DFT results

crystal; functional; remark; Eth (thermochemical, 0 K) [eV]
Cr(CO)4⁻ + C2H4⁺ ion-pair channel of gas-phase Cr(C2H4)(CO)4 under electron impact; r2SCAN-D4//ωB97X-D3(BJ); not checked against measurements; 9.66